Calculated properties

According to r2SCAN meta-GGA, Ba2LaGaO5 (Ima2) has a volume per atom of 16.3 Å^3/atom.
At the r2SCAN meta-GGA level, FI2KO5 (Pc, No. 7) shows a highest piezoelectric coupling k² for thickness-shear vibration of 35.9 %, a maximum effective transverse piezoelectric coefficient e31,f of 0.63 C/m2 and a maximum piezoelectric energy-harvesting FOM (e31,f)²/(ε_0ε_r) of 1.9 GPa.